PBEsol run on cubic WAu3 [#225] (remark: doubtful: the cell and its end members may not have kept one structure) finished: enthalpy of mixing ΔH_mix with respect to pure Im-3m tungsten and Im-3m gold = 500.6 meV/atom